Relaxed structures from a DFT study of interstitial Al at the C core of the basal 30° Shockley partial in SiC (P63mc)

They can include metastable forms and reference structures, such as a clean host or a free molecule. Learned potentials proposed many of the starting structures, and made any amorphous part.

The defect in the dipole's cell (AlC448Si448, charge -1), relaxed in r2SCAN:
897
Lattice="19.1785 -20.1684 -0.681 18.2296 20.1684 0.7312 0 0 12.3107" pbc="T T T"
Si 20.824 -2.2 0.132
C 15.446 -0.338 0.081
Si 11.793 0.232 0.128
C 17.262 -17.957 0.194
Si 20.826 -17.333 0.2
C 20.902 -5.355 0.242
Si 19.11 -4.731 0.228
C 19.062 -2.836 0.157
C 24.435 -2.801 0.185
Si 15.505 -2.229 0.188
Si 26.21 -2.137 0.197
C 15.548 -15.434 0.287
C 20.88 -15.441 0.253
Si 19.108 -14.809 0.262
C 19.138 -12.914 0.292
C 24.498 -12.925 0.318
Si 15.583 -12.287 0.324
Si 20.922 -12.29 0.294
C 15.593 -10.405 0.323
C 20.932 -10.399 0.304
Si 17.369 -9.773 0.302
Si 22.713 -9.764 0.326
C 17.366 -7.882 0.283
C 22.708 -7.862 0.319
Si 15.585 -7.263 0.297
Si 20.92 -7.245 0.284
C 15.573 -5.383 0.268
Si 13.789 -4.765 0.31
Si 24.475 -4.697 0.279
C 13.766 -2.883 0.27
C 10.22 -0.489 0.333
C 13.804 -12.903 0.364
C 10.257 -10.388 0.427
C 26.287 -10.404 0.388
Si 12.036 -9.77 0.374
C 12.035 -7.893 0.354
Si 10.255 -7.273 0.41
Si 26.285 -7.213 0.394
C 10.254 -5.41 0.413
C 26.282 -5.3 0.36
Si 10.245 -2.257 0.422
Si 28.07 -9.77 0.454
C 28.067 -7.857 0.479
Si 8.486 -4.768 0.505
Si 29.895 -4.7 0.544
C 31.672 -5.352 0.597
C 8.482 -2.906 0.562
C 29.938 -2.802 0.604
C 3.211 -2.845 0.665
Si 4.994 -2.218 0.65
Si 31.751 -2.192 0.691
C 5.045 -0.325 0.737
Si 8.672 0.226 0.742
C 31.876 -0.298 0.838
Si 3.309 0.311 0.771
Si 35.412 0.321 0.84
Si 30.14 0.345 0.911
C 3.411 2.203 0.881
C 8.821 2.129 1.031
C 30.2 2.243 1.026
Si 7.043 2.785 0.96
Si 33.734 2.846 0.963
C 7.08 4.689 1.007
Si 5.298 5.338 0.972
Si 7.109 7.858 1.047
Si 28.479 2.974 1.142
Si 10.698 5.29 1.133
Si 32.014 5.376 1.07
C 10.69 7.21 1.129
C 12.503 4.684 1.249
C 28.489 4.829 1.163
Si 26.71 5.424 1.24
C 26.708 7.3 1.231
Si 12.472 7.847 1.205
Si 28.487 7.91 1.172
C 12.465 9.75 1.216
Si 24.928 10.406 1.227
C 24.93 12.286 1.221
Si 12.472 12.921 1.249
C 25.001 2.253 1.315
Si 12.536 2.779 1.337
C 23.184 4.754 1.321
Si 16.078 5.345 1.324
Si 21.406 5.374 1.341
C 16.053 7.243 1.281
C 21.385 7.266 1.308
Si 17.828 7.874 1.303
Si 23.155 7.9 1.284
C 17.818 9.763 1.292
C 23.15 9.778 1.265
Si 14.249 10.387 1.261
Si 19.597 10.399 1.292
C 14.252 12.288 1.282
C 19.602 12.291 1.3
Si 17.827 12.914 1.309
Si 23.161 12.914 1.269
C 17.849 14.803 1.34
C 23.173 14.794 1.299
Si 16.079 15.437 1.34
Si 21.41 15.433 1.337
Si 25.077 0.354 1.437
C 14.361 2.187 1.412
C 19.714 2.215 1.425
Si 17.923 2.834 1.424
Si 23.226 2.867 1.371
C 17.868 4.725 1.355
C 16.125 17.332 1.401
Si 17.915 17.963 1.419
C 23.349 -0.297 1.526
Si 19.818 0.319 1.535
C 17.988 19.858 1.498
C 18.076 -0.323 1.576
Si 14.503 0.285 1.587
C 19.922 -17.959 1.725
Si 18.16 -17.329 1.742
C 16.406 -2.85 1.73
C 21.737 -2.824 1.694
Si 18.158 -2.212 1.684
Si 23.505 -2.182 1.689
C 12.792 -0.361 1.655
C 18.21 -15.439 1.796
Si 16.442 -14.804 1.825
Si 21.786 -14.814 1.802
C 21.815 -12.915 1.832
Si 18.249 -12.29 1.836
C 18.26 -10.403 1.841
Si 20.038 -9.769 1.84
C 14.703 -7.891 1.845
C 20.033 -7.873 1.825
Si 18.249 -7.254 1.816
C 18.232 -5.368 1.779
C 23.585 -5.336 1.82
Si 16.445 -4.742 1.791
Si 21.785 -4.719 1.775
C 27.208 -2.722 1.817
Si 12.845 -2.245 1.797
C 16.468 -12.913 1.855
Si 12.922 -12.272 1.914
Si 23.604 -12.296 1.855
C 12.928 -10.397 1.906
C 23.609 -10.397 1.872
Si 14.705 -9.774 1.866
Si 25.393 -9.762 1.917
C 25.389 -7.849 1.922
Si 12.922 -7.275 1.881
Si 23.599 -7.232 1.863
C 12.917 -5.409 1.863
Si 11.14 -4.779 1.937
Si 27.192 -4.655 1.905
C 11.128 -2.933 1.939
Si 9.366 -9.765 1.974
C 9.365 -7.891 1.96
Si 7.591 -7.267 2.022
Si 28.966 -7.226 2.035
C 7.595 -5.4 2.047
C 28.976 -5.319 2.052
Si 5.837 -4.746 2.106
Si 7.638 -2.235 2.126
Si 29.051 -2.16 2.145
Si 32.58 -4.724 2.161
C 5.853 -2.861 2.167
C 32.628 -2.827 2.229
Si 2.342 -2.21 2.216
C 7.667 -0.353 2.229
Si 34.427 -2.202 2.268
C 2.403 -0.314 2.293
Si 0.655 0.317 2.317
Si 5.96 0.289 2.288
Si 27.636 0.552 2.348
C 34.513 -0.307 2.367
Si 32.757 0.329 2.403
Si 4.332 2.823 2.439
C 29.273 -0.294 2.455
C 6.097 2.183 2.46
C 32.84 2.219 2.497
C 4.384 4.718 2.494
Si 9.788 2.707 2.627
Si 31.089 2.863 2.567
C 9.792 4.643 2.636
C 31.122 4.751 2.615
Si 8.001 5.302 2.567
C 8.006 7.219 2.59
C 27.62 2.37 2.705
Si 29.368 5.422 2.694
C 29.375 7.297 2.703
Si 9.791 7.844 2.658
C 9.787 9.753 2.682
Si 11.569 10.389 2.746
Si 25.853 2.92 2.825
C 25.828 4.793 2.797
Si 13.395 5.322 2.795
Si 24.055 5.4 2.844
C 13.375 7.228 2.76
C 18.722 7.255 2.848
C 24.044 7.284 2.82
Si 15.154 7.862 2.809
Si 20.495 7.885 2.845
Si 25.818 7.909 2.776
C 15.144 9.756 2.806
C 20.486 9.77 2.829
C 25.816 9.782 2.758
Si 16.926 10.392 2.829
Si 22.263 10.405 2.809
C 11.569 12.298 2.773
C 16.93 12.289 2.843
C 22.267 12.292 2.811
Si 15.152 12.913 2.831
Si 20.496 12.916 2.839
C 11.631 2.15 2.863
C 22.362 2.23 2.929
Si 15.245 2.816 2.942
C 15.194 4.711 2.865
C 20.53 4.737 2.892
Si 18.747 5.36 2.887
C 15.175 14.805 2.863
C 20.513 14.801 2.87
Si 18.747 15.435 2.888
C 18.787 17.328 2.947
C 26.058 -0.247 2.991
Si 22.453 0.335 3.046
C 17.048 2.205 2.973
Si 20.582 2.848 2.95
C 15.431 -0.337 3.138
C 20.712 -0.312 3.092
Si 11.782 0.236 3.127
Si 17.165 0.307 3.094
C 19.061 -2.836 3.237
Si 20.821 -2.2 3.212
C 17.263 -17.957 3.271
Si 20.828 -17.333 3.278
C 20.881 -15.441 3.331
Si 19.109 -14.809 3.34
C 15.571 -5.381 3.345
C 20.901 -5.355 3.321
Si 19.109 -4.731 3.307
C 13.759 -2.877 3.328
C 24.452 -2.788 3.262
Si 15.499 -2.225 3.257
Si 26.238 -2.117 3.281
C 15.549 -15.434 3.364
C 13.804 -12.903 3.442
C 19.138 -12.914 3.37
C 24.498 -12.927 3.396
Si 15.583 -12.287 3.402
Si 20.923 -12.291 3.372
C 15.593 -10.405 3.401
C 20.932 -10.399 3.382
Si 17.369 -9.772 3.38
Si 22.713 -9.765 3.404
C 12.035 -7.893 3.432
C 17.366 -7.882 3.361
C 22.708 -7.864 3.397
Si 15.584 -7.262 3.374
Si 20.92 -7.246 3.363
C 26.284 -5.3 3.436
Si 13.786 -4.76 3.378
Si 24.481 -4.691 3.356
C 10.256 -10.387 3.504
C 26.288 -10.406 3.465
Si 12.036 -9.77 3.452
Si 28.07 -9.77 3.53
Si 10.255 -7.275 3.488
Si 26.286 -7.213 3.47
C 10.254 -5.413 3.493
Si 10.246 -2.258 3.492
C 10.23 -0.485 3.483
C 28.067 -7.857 3.556
Si 8.486 -4.775 3.576
Si 29.893 -4.701 3.627
C 8.481 -2.912 3.63
C 31.671 -5.353 3.676
C 3.206 -2.847 3.741
C 29.934 -2.804 3.694
Si 4.986 -2.223 3.721
Si 31.746 -2.188 3.775
C 5.027 -0.328 3.801
Si 8.659 0.225 3.754
Si 3.297 0.311 3.843
C 31.856 -0.294 3.934
Si 35.415 0.32 3.917
Si 30.1 0.353 4.006
C 3.415 2.203 3.958
Si 7.041 2.785 4.028
Si 33.735 2.846 4.04
Si 5.298 5.337 4.047
C 8.818 2.124 4.101
C 30.203 2.241 4.11
C 7.08 4.687 4.083
Si 32.015 5.376 4.147
Si 7.11 7.856 4.122
Si 28.474 2.93 4.229
C 28.485 4.805 4.245
Si 10.698 5.287 4.199
C 10.69 7.207 4.206
Si 28.486 7.912 4.25
C 12.503 4.682 4.327
Si 26.712 5.419 4.318
C 26.709 7.297 4.309
Si 12.472 7.848 4.283
C 12.464 9.75 4.294
C 23.15 9.778 4.343
Si 14.248 10.387 4.339
Si 24.928 10.406 4.305
C 24.929 12.285 4.3
Si 12.472 12.92 4.326
Si 23.16 12.912 4.346
C 25.001 2.263 4.389
Si 12.538 2.779 4.39
Si 23.227 2.868 4.446
C 17.868 4.725 4.434
C 23.184 4.755 4.398
Si 16.078 5.345 4.401
Si 21.406 5.374 4.418
C 16.053 7.244 4.36
C 21.385 7.266 4.386
Si 17.829 7.875 4.381
Si 23.155 7.9 4.361
C 17.818 9.764 4.37
Si 19.597 10.399 4.37
C 14.252 12.288 4.36
C 19.602 12.291 4.378
Si 17.827 12.914 4.386
C 17.849 14.803 4.418
C 23.17 14.791 4.375
Si 16.079 15.436 4.417
Si 21.408 15.431 4.414
Si 25.116 0.371 4.498
C 14.36 2.185 4.488
C 19.712 2.215 4.505
Si 17.922 2.834 4.501
C 16.126 17.331 4.478
Si 17.916 17.962 4.496
C 23.369 -0.289 4.587
Si 14.518 0.285 4.648
Si 19.81 0.319 4.613
C 17.991 19.858 4.576
C 12.815 -0.383 4.676
C 18.064 -0.322 4.654
C 19.923 -17.96 4.803
Si 18.16 -17.33 4.82
C 16.399 -2.847 4.806
C 21.74 -2.821 4.769
Si 18.153 -2.211 4.762
Si 23.51 -2.174 4.761
C 18.21 -15.44 4.874
Si 16.442 -14.805 4.903
Si 21.786 -14.815 4.88
C 16.468 -12.913 4.933
C 21.816 -12.916 4.909
Si 18.249 -12.29 4.914
Si 23.605 -12.297 4.932
C 18.26 -10.403 4.918
C 23.61 -10.398 4.95
Si 14.704 -9.772 4.944
Si 20.038 -9.769 4.917
C 14.702 -7.888 4.923
C 20.032 -7.873 4.903
Si 18.248 -7.253 4.894
Si 23.599 -7.231 4.938
C 12.916 -5.4 4.939
C 18.23 -5.366 4.857
C 23.586 -5.336 4.894
Si 16.442 -4.739 4.867
Si 21.787 -4.717 4.852
C 27.199 -2.732 4.898
Si 12.855 -2.261 4.858
Si 12.923 -12.271 4.991
C 12.928 -10.396 4.984
Si 25.393 -9.761 4.993
C 9.364 -7.891 5.039
C 25.389 -7.848 4.999
Si 12.922 -7.271 4.958
Si 11.137 -4.779 5.014
Si 27.189 -4.659 4.983
C 11.124 -2.923 5.02
Si 9.366 -9.765 5.052
Si 7.591 -7.267 5.101
Si 28.965 -7.227 5.113
C 7.594 -5.396 5.125
C 28.973 -5.323 5.131
Si 5.831 -4.754 5.183
Si 32.582 -4.725 5.237
C 5.841 -2.87 5.242
Si 7.618 -2.273 5.177
Si 29.022 -2.148 5.224
C 7.606 -0.387 5.221
C 32.633 -2.83 5.304
Si 2.344 -2.21 5.296
Si 34.43 -2.202 5.344
Si 5.915 0.285 5.345
C 2.41 -0.314 5.376
C 34.521 -0.307 5.442
Si 0.658 0.316 5.398
C 29.16 -0.263 5.516
Si 32.77 0.331 5.472
C 6.107 2.175 5.539
Si 4.332 2.823 5.519
C 32.844 2.221 5.575
Si 31.094 2.865 5.641
C 4.386 4.715 5.571
Si 8 5.301 5.64
Si 9.793 2.716 5.675
C 9.793 4.639 5.713
C 31.124 4.752 5.692
C 8.007 7.217 5.669
Si 9.791 7.847 5.732
C 27.591 2.374 5.778
Si 29.37 5.424 5.763
C 13.375 7.227 5.838
C 29.376 7.299 5.777
C 9.786 9.754 5.759
C 25.816 9.782 5.836
Si 11.569 10.39 5.823
C 11.632 2.137 5.931
Si 25.838 2.931 5.899
C 15.192 4.71 5.943
C 25.822 4.8 5.877
Si 13.396 5.323 5.869
Si 24.052 5.403 5.921
C 18.722 7.255 5.926
C 24.042 7.286 5.898
Si 15.155 7.863 5.887
Si 20.495 7.885 5.923
Si 25.818 7.909 5.853
C 15.143 9.756 5.884
C 20.486 9.771 5.907
Si 16.926 10.392 5.906
Si 22.264 10.405 5.887
C 11.569 12.298 5.851
C 16.931 12.289 5.92
C 22.267 12.292 5.889
Si 15.153 12.913 5.909
Si 20.496 12.915 5.917
C 15.177 14.805 5.94
C 20.514 14.801 5.949
C 25.951 -0.285 6.047
C 22.365 2.23 6.006
Si 15.242 2.817 6.018
Si 20.583 2.847 6.028
C 20.531 4.736 5.969
Si 18.748 5.36 5.965
Si 18.747 15.435 5.967
C 18.788 17.329 6.025
Si 11.82 0.221 6.08
Si 22.464 0.336 6.114
Si 27.591 0.556 6.142
C 17.044 2.205 6.052
C 15.414 -0.333 6.22
C 20.717 -0.312 6.166
Si 17.156 0.308 6.174
C 17.262 -17.957 6.35
C 19.061 -2.835 6.313
C 24.436 -2.801 6.34
Si 15.496 -2.223 6.335
Si 20.823 -2.2 6.288
Si 20.828 -17.334 6.355
C 15.548 -15.434 6.442
C 20.882 -15.443 6.408
Si 19.109 -14.809 6.418
C 19.139 -12.914 6.448
Si 20.923 -12.291 6.449
C 17.364 -7.88 6.439
Si 20.92 -7.245 6.44
C 15.568 -5.377 6.422
C 20.902 -5.355 6.397
Si 19.109 -4.73 6.383
Si 24.475 -4.697 6.434
C 13.752 -2.865 6.41
Si 26.21 -2.137 6.352
C 13.804 -12.903 6.52
C 24.501 -12.93 6.473
Si 15.583 -12.287 6.48
C 15.592 -10.404 6.479
C 20.932 -10.399 6.46
C 26.287 -10.403 6.542
Si 12.036 -9.769 6.529
Si 17.368 -9.772 6.457
Si 22.714 -9.764 6.481
C 12.034 -7.89 6.509
C 22.708 -7.862 6.474
Si 15.583 -7.26 6.452
Si 26.285 -7.213 6.549
C 26.282 -5.301 6.515
Si 13.784 -4.755 6.458
C 10.19 -0.449 6.508
C 10.257 -10.388 6.582
Si 28.07 -9.769 6.608
C 28.067 -7.857 6.634
Si 10.253 -7.274 6.566
C 10.251 -5.408 6.57
Si 10.249 -2.286 6.572
Si 8.483 -4.77 6.655
Si 29.895 -4.7 6.7
C 8.478 -2.891 6.704
Si 8.478 0.148 6.712
C 31.672 -5.352 6.753
C 3.211 -2.845 6.821
C 29.938 -2.802 6.76
Si 4.993 -2.223 6.804
Si 31.751 -2.192 6.846
C 5.054 -0.327 6.894
Si 3.311 0.308 6.929
C 31.876 -0.298 6.993
Si 35.413 0.32 6.996
C 3.416 2.201 7.036
Si 30.14 0.345 7.066
Si 7.035 2.772 7.124
Si 33.734 2.846 7.119
Si 5.298 5.332 7.125
C 8.871 2.087 7.195
C 30.2 2.243 7.181
C 7.092 4.675 7.162
Si 32.014 5.376 7.225
Si 7.108 7.862 7.197
Si 28.479 2.974 7.297
C 28.489 4.829 7.318
Si 10.701 5.304 7.269
C 10.69 7.214 7.281
Si 28.487 7.91 7.328
C 12.497 4.682 7.402
Si 26.71 5.424 7.395
C 16.053 7.243 7.437
C 26.708 7.3 7.387
Si 12.474 7.851 7.36
Si 23.155 7.9 7.439
C 12.465 9.752 7.372
C 17.818 9.764 7.447
C 23.15 9.779 7.421
Si 14.249 10.387 7.417
Si 19.597 10.399 7.448
Si 24.928 10.407 7.383
C 14.252 12.289 7.438
C 24.93 12.287 7.379
Si 12.472 12.921 7.404
Si 23.16 12.912 7.425
C 25.001 2.253 7.47
Si 12.543 2.787 7.465
Si 23.227 2.866 7.526
C 17.868 4.725 7.511
C 23.184 4.754 7.476
Si 16.078 5.345 7.479
Si 21.406 5.374 7.496
C 21.385 7.266 7.464
Si 17.829 7.874 7.458
C 19.602 12.291 7.456
Si 17.827 12.914 7.464
C 17.849 14.803 7.496
C 23.171 14.792 7.456
Si 16.079 15.437 7.495
Si 21.409 15.431 7.493
Si 25.077 0.354 7.592
C 14.352 2.188 7.568
C 19.712 2.215 7.581
Si 17.922 2.834 7.579
C 16.126 17.332 7.557
Si 17.916 17.962 7.575
C 18.065 -0.323 7.727
C 23.349 -0.297 7.681
Si 14.494 0.288 7.734
Si 19.812 0.319 7.688
C 17.99 19.858 7.656
C 21.737 -2.824 7.849
Si 18.153 -2.212 7.838
Si 23.505 -2.182 7.844
C 12.755 -0.353 7.824
C 19.923 -17.96 7.88
Si 18.161 -17.329 7.897
C 18.229 -5.366 7.934
Si 16.442 -4.739 7.944
Si 21.785 -4.719 7.93
C 16.399 -2.847 7.882
Si 12.851 -2.254 7.948
C 18.211 -15.44 7.951
Si 16.443 -14.805 7.981
Si 21.786 -14.815 7.957
C 16.469 -12.912 8.01
C 21.816 -12.916 7.987
Si 18.249 -12.29 7.991
Si 23.604 -12.296 8.01
C 18.26 -10.402 7.996
C 23.61 -10.398 8.026
Si 14.704 -9.772 8.022
Si 20.038 -9.768 7.995
C 14.701 -7.887 8.001
C 20.033 -7.873 7.98
Si 12.921 -7.27 8.036
Si 18.248 -7.253 7.971
Si 23.599 -7.231 8.017
C 12.914 -5.398 8.017
C 23.585 -5.336 7.975
C 27.208 -2.722 7.972
Al 10.338 0.655 8.025
Si 12.922 -12.271 8.069
C 12.928 -10.396 8.061
Si 9.366 -9.764 8.13
Si 25.393 -9.761 8.072
C 9.365 -7.889 8.116
C 25.389 -7.849 8.077
Si 11.136 -4.781 8.093
Si 27.192 -4.655 8.06
C 11.121 -2.918 8.093
Si 7.592 -7.263 8.179
Si 28.966 -7.225 8.19
C 7.598 -5.389 8.204
C 28.976 -5.319 8.207
Si 5.836 -4.747 8.263
Si 32.58 -4.724 8.316
C 5.855 -2.86 8.324
Si 7.634 -2.244 8.285
Si 29.051 -2.16 8.3
C 32.628 -2.827 8.384
Si 2.345 -2.21 8.374
Si 34.427 -2.202 8.423
C 7.704 -0.35 8.378
C 2.411 -0.314 8.453
C 34.512 -0.307 8.523
Si 0.66 0.317 8.475
Si 5.968 0.285 8.454
Si 27.636 0.552 8.503
C 29.273 -0.294 8.611
Si 32.757 0.329 8.559
C 6.104 2.178 8.621
Si 4.329 2.822 8.596
C 4.386 4.716 8.65
C 32.84 2.219 8.652
Si 31.089 2.863 8.722
Si 7.977 5.329 8.726
C 8.001 7.231 8.745
C 9.786 4.71 8.797
C 31.122 4.751 8.77
Si 29.368 5.422 8.85
Si 9.792 7.849 8.812
C 9.787 9.754 8.837
C 27.62 2.37 8.861
Si 9.733 2.868 8.871
Si 13.395 5.32 8.949
C 13.373 7.225 8.915
C 29.375 7.298 8.858
Si 25.818 7.91 8.932
C 25.816 9.782 8.914
Si 11.57 10.391 8.901
C 11.569 12.299 8.928
C 11.585 2.118 8.985
Si 25.853 2.92 8.98
C 15.191 4.709 9.02
C 20.53 4.736 9.047
C 25.828 4.793 8.953
Si 18.748 5.36 9.042
Si 24.055 5.4 8.999
C 18.722 7.255 9.004
C 24.044 7.284 8.975
Si 15.155 7.862 8.964
Si 20.495 7.886 9
C 15.143 9.756 8.962
C 20.486 9.771 8.985
Si 16.925 10.392 8.984
Si 22.263 10.406 8.965
C 16.93 12.289 8.998
C 22.267 12.292 8.968
Si 15.152 12.913 8.986
Si 20.496 12.916 8.995
C 15.175 14.806 9.018
C 20.514 14.801 9.027
Si 18.748 15.435 9.045
C 26.058 -0.247 9.146
C 17.044 2.204 9.128
C 22.362 2.23 9.084
Si 15.242 2.817 9.1
Si 20.582 2.848 9.105
C 18.789 17.329 9.103
C 20.71 -0.312 9.244
Si 17.161 0.306 9.247
Si 22.452 0.335 9.2
C 15.418 -0.335 9.295
C 17.263 -17.957 9.426
Si 20.828 -17.334 9.432
C 19.059 -2.836 9.39
C 24.452 -2.788 9.417
Si 15.499 -2.227 9.414
Si 20.82 -2.2 9.366
Si 26.238 -2.118 9.436
C 15.549 -15.434 9.519
C 20.882 -15.442 9.486
Si 19.109 -14.809 9.495
C 19.138 -12.914 9.525
Si 20.923 -12.29 9.527
C 20.932 -10.399 9.537
Si 17.369 -9.772 9.535
C 17.365 -7.881 9.516
Si 15.584 -7.261 9.53
Si 20.92 -7.245 9.518
C 15.569 -5.378 9.5
C 20.901 -5.355 9.476
Si 13.786 -4.758 9.537
Si 19.108 -4.73 9.461
Si 24.481 -4.691 9.511
C 13.754 -2.869 9.49
Si 11.993 0.15 9.514
C 13.805 -12.903 9.597
C 24.497 -12.924 9.552
Si 15.583 -12.287 9.557
C 15.593 -10.404 9.556
C 26.287 -10.402 9.621
Si 12.036 -9.769 9.607
Si 22.713 -9.765 9.559
C 12.034 -7.89 9.587
C 22.708 -7.864 9.552
Si 10.254 -7.273 9.644
Si 26.286 -7.212 9.626
C 10.253 -5.407 9.647
C 26.284 -5.3 9.591
C 10.284 -0.429 9.603
C 10.256 -10.386 9.66
Si 28.07 -9.769 9.687
C 28.067 -7.856 9.711
Si 8.487 -4.764 9.739
Si 10.257 -2.271 9.653
C 31.671 -5.352 9.831
Si 29.893 -4.701 9.782
C 8.49 -2.885 9.794
C 29.934 -2.804 9.85
C 3.213 -2.844 9.898
Si 4.996 -2.22 9.886
Si 31.746 -2.188 9.931
C 5.055 -0.325 9.97
Si 8.654 0.238 10.043
Si 3.313 0.31 10.004
C 31.856 -0.294 10.089
Si 35.415 0.32 10.072
C 3.415 2.203 10.113
Si 30.1 0.353 10.161
Si 7.02 2.795 10.203
Si 33.735 2.846 10.195
C 7.077 4.695 10.241
Si 5.293 5.341 10.208
C 8.81 2.15 10.28
C 30.203 2.241 10.265
Si 32.015 5.377 10.302
Si 7.107 7.863 10.282
Si 28.474 2.93 10.384
C 28.485 4.805 10.4
Si 10.703 5.312 10.382
C 10.692 7.219 10.364
Si 12.475 7.853 10.439
Si 28.486 7.912 10.405
C 12.465 9.753 10.449
C 25.001 2.263 10.544
C 12.496 4.668 10.473
Si 26.712 5.419 10.473
C 16.053 7.242 10.514
C 21.385 7.266 10.541
C 26.709 7.297 10.464
Si 17.829 7.874 10.536
Si 23.155 7.901 10.516
C 17.818 9.763 10.525
C 23.151 9.779 10.498
Si 14.249 10.388 10.495
Si 19.597 10.399 10.525
Si 24.928 10.407 10.46
C 14.252 12.289 10.515
C 19.602 12.291 10.533
C 24.93 12.288 10.455
Si 12.472 12.921 10.482
Si 17.827 12.914 10.542
Si 23.16 12.914 10.502
C 23.173 14.795 10.533
C 14.355 2.178 10.642
Si 12.528 2.767 10.587
Si 23.227 2.867 10.601
C 17.868 4.724 10.588
C 23.184 4.755 10.553
Si 16.078 5.345 10.557
Si 21.406 5.375 10.573
C 17.849 14.803 10.573
Si 16.079 15.436 10.573
Si 21.41 15.433 10.571
C 16.127 17.332 10.634
C 23.369 -0.289 10.741
Si 25.116 0.371 10.653
C 19.712 2.215 10.659
Si 17.922 2.834 10.657
Si 17.917 17.962 10.652
C 17.991 19.858 10.731
C 18.065 -0.323 10.806
Si 14.557 0.281 10.845
Si 19.811 0.319 10.766
C 21.74 -2.821 10.924
Si 18.154 -2.212 10.916
Si 23.509 -2.174 10.916
C 19.922 -17.96 10.957
Si 18.16 -17.33 10.975
C 18.21 -15.44 11.029
Si 21.785 -14.813 11.036
Si 18.249 -7.254 11.049
C 18.23 -5.367 11.012
C 23.586 -5.336 11.049
Si 16.443 -4.741 11.023
Si 21.787 -4.717 11.006
C 16.4 -2.848 10.961
C 12.866 -0.397 10.99
Si 16.442 -14.805 11.058
C 16.468 -12.913 11.088
C 21.814 -12.914 11.065
Si 12.923 -12.271 11.146
Si 18.249 -12.29 11.069
Si 23.603 -12.294 11.089
C 12.928 -10.396 11.138
C 18.26 -10.403 11.073
C 23.609 -10.396 11.105
Si 14.705 -9.773 11.099
Si 20.038 -9.769 11.073
C 14.703 -7.889 11.078
C 20.033 -7.873 11.058
Si 12.922 -7.272 11.115
Si 23.599 -7.231 11.094
C 12.918 -5.401 11.097
Si 27.189 -4.659 11.138
C 27.199 -2.732 11.053
Si 12.869 -2.285 11.053
Si 9.366 -9.764 11.207
Si 25.393 -9.76 11.151
C 9.365 -7.89 11.194
C 25.389 -7.848 11.155
Si 11.139 -4.779 11.171
C 11.132 -2.921 11.167
Si 7.592 -7.264 11.255
Si 28.965 -7.227 11.269
C 7.598 -5.393 11.28
C 28.973 -5.323 11.286
Si 5.838 -4.745 11.341
Si 32.582 -4.725 11.393
C 5.856 -2.859 11.401
Si 7.638 -2.236 11.375
Si 29.022 -2.148 11.379
C 32.633 -2.83 11.459
Si 2.345 -2.209 11.451
Si 34.429 -2.202 11.499
C 7.665 -0.351 11.491
C 2.411 -0.314 11.528
Si 5.954 0.293 11.532
C 34.52 -0.307 11.597
Si 0.659 0.317 11.551
Si 32.769 0.331 11.627
C 29.16 -0.263 11.671
C 6.093 2.186 11.698
C 32.844 2.221 11.73
Si 4.327 2.825 11.676
C 4.382 4.719 11.728
Si 31.094 2.865 11.796
C 31.124 4.752 11.847
Si 8 5.307 11.806
C 8.007 7.223 11.823
C 27.591 2.374 11.934
Si 9.792 2.716 11.89
C 9.794 4.649 11.872
Si 29.37 5.424 11.919
C 29.376 7.299 11.932
Si 9.791 7.85 11.895
C 9.787 9.756 11.916
C 25.822 4.8 12.032
Si 13.394 5.316 12.03
C 13.374 7.223 11.989
Si 15.154 7.861 12.042
Si 25.818 7.909 12.009
C 15.143 9.755 12.039
C 25.816 9.782 11.991
Si 11.57 10.39 11.98
Si 22.264 10.406 12.042
C 11.569 12.298 12.006
C 22.268 12.293 12.044
C 11.633 2.142 12.104
Si 25.838 2.931 12.054
C 15.193 4.709 12.096
C 20.531 4.736 12.124
Si 18.748 5.36 12.12
Si 24.052 5.403 12.077
C 18.722 7.254 12.081
C 24.042 7.286 12.053
Si 20.495 7.885 12.078
C 20.486 9.771 12.062
Si 16.925 10.392 12.062
C 16.93 12.288 12.075
Si 15.153 12.913 12.064
Si 20.496 12.916 12.073
C 15.176 14.805 12.096
C 20.514 14.802 12.104
Si 18.748 15.435 12.122
C 25.95 -0.285 12.202
C 17.046 2.204 12.205
C 22.365 2.23 12.161
Si 15.242 2.816 12.182
Si 20.583 2.847 12.183
C 18.788 17.329 12.18
C 20.718 -0.312 12.32
Si 17.175 0.307 12.336
Si 22.464 0.336 12.269
Si 27.59 0.556 12.298
